DFT results

1. anatase (TiO2), Ag_Ti defect: DD-RSH-CAM shortest Ag–O separation, defect charge +3 1.90 Å, Ag dopant offset from the lattice site at q = +3 0.19 Å, shortest Ag–O separation, defect charge +2 1.92 Å, Ag dopant offset from the lattice site at q = +2 0.19 Å, shortest Ag–O separation, defect charge -1 2.08 Å, Ag dopant offset from the lattice site at q = -1 0.00 Å
2. rutile SnO2 [P42/mnm], Ag_Sn defect: DD-RSH-CAM shortest Ag–O separation, defect charge -2 2.13 Å, Ag dopant offset from the lattice site at q = -2 0.00 Å
3. cubic Y2O3 [Ia-3], Ag_i defect: HSE06 shortest Ag–O separation, defect charge +3 2.21 Å, shortest Ag–O separation, defect charge +2 2.22 Å, shortest Ag–O separation, defect charge +1 2.37 Å
4. Zn2SnO4 [P4122], Ag on Sn's site: r²SCAN shortest Ag–O separation, defect charge -2 2.15 Å, Ag dopant offset from the lattice site at q = -2 0.04 Å